Simulation summary

| Crystal | Symmetry | Case | Method | Longest distance from Na to its first shell of neighbours [Å] | Mean transverse strain [%] |
|---|---|---|---|---|---|
| sodium metaborate | Cmc21, No. 36 | +1.5% axial strain in the [010] direction | HSE06 | 2.391 | -0.906 |
| Br4NaTl3 | Cmmm, No. 65 | +3% axial strain in the [010] direction | r2SCAN | 3.196 | -0.407 |